DFT results

At the GLLB-SC level, trigonal PbCdS₂ in #156 (at p = 1.5 GPa) shows a m_e* of 0.46 m₀.